We ran DFT-PBE on SrCu₅ (P6/mmm, #191) and found that its mass density is 6.90 g/cm3, its E_compound − E_competing phases is -19 meV atom⁻¹, its atomisation energy per atom is 3.28 eV atom⁻¹ and its density of states at the Fermi level is 0.48 per eV per atom.